Simulation summary

SiH$_{4}$/a-InGaZnO$_{4}$, clean amorphous surface (molecular adsorption, coverage 0.86 nm⁻²) was studied in r2SCAN+rVV10 (remark: one small patch, and a learned potential made the glass; at best metastable, as a reacted form is lower in r2SCAN+rVV10), where its Bader net charge on the adsorbed molecule or its fragments equals 0.09 e and its shift in the local vacuum level above the surface upon adsorption equals -0.46 eV.
Within HSE06, In substitutional at the Se site of freestanding single-layer 2H-WSe$_{2}$ (remark: not checked against measurements) is found to have a formation enthalpy of the neutral defect relative to solid In and solid Se of 3.29 eV.